Simulation summary

Compound & System & Functional & Iridium–chlorine distance for the bond that the reaction cleaves [Å] & Mayer bond order for the iridium–chlorine bond that undergoes cleavage in the reaction & Aluminum–hydrogen distance for the bond that the reaction cleaves [Å] & Mayer bond order for the aluminum–hydrogen bond that undergoes cleavage in the reaction & Iridium–hydrogen distance for the bond that the reaction forms [Å] & Mayer bond order (MBO) of the Ir–H bond created during the reaction \\
\hline
initial complex of IrCl₃ with AlH(CH₃)₂ on the gas-phase ligand-exchange pathway to IrHCl₂ + Al(CH₃)₂Cl & triplet & ωB97X-D3(BJ) & 2.35 & 0.54 & 1.58 & 0.94 & 4.07 & 0.00 \\